Calculated properties

Crystal & Case & Method & Remark & Bader charge on the attacked Si atom [e] & q$_{Bader}$(leaving N) [e] & AIM charge on the oxygen atom from the reactant molecule [e] & Bader effective charge of the H atom that undergoes transfer [e] \\
\hline
amorphous SiOCN with 11% H (modelled as Si40O40N18C10H14) & reaction Si-N + CH3OH → Si-OCH3 + H-N of one molecule with one Si-N bond, at one 1.72 Å bond picked as typical, with the attacked Si bonded to 2 O and 2 N, and the leaving N to 3 Si at angles of 122° and 127° to the bond, with the molecule beside it, before it reacts & r2SCAN+rVV10 & the glass is a bond-switching model & 3.18 & -2.30 & -1.19 & 0.63 \\